{"formula": "clean Au(100) surface after uptake of 8.9 Cl atoms/nm²", "case": "removal of one surface atom as AuCl3(g), 1.34 nm² surface cell", "xc": "RPBE//r2SCAN+rVV10", "remark": "not checked against measurements; a rebuilt layer, which a real surface needn't reach; an upper bound", "ΔE_removal at the most favorable site found, with any ligands drawn from the surface [eV]": 0.24}
{"formula": "reaction Ru(C6H6)(tmm)* → Ru(cyclo[CCHCHCHCHCH])(tmm)* + H* on Ru(0001) precovered with 7.5 NH per nm²", "case": "1.59 nm² cell, tmm: trimethylenemethane", "xc": "harmonic transition-state theory on rev-vdW-DF2", "remark": "this method missed its lab check on clean surfaces' barriers; the layer has a lower arrangement that the search missed; the barrier may be too high, as the path starts above the reactants' lowest state; may be too fast, as any rise to the separated fragments isn't counted", "lg(k_fwd/s⁻¹) at 200 °C": 7.4, "lg(k_fwd/s⁻¹) at 300 °C": 8.3, "lg(k_fwd/s⁻¹) at 400 °C": 9.0}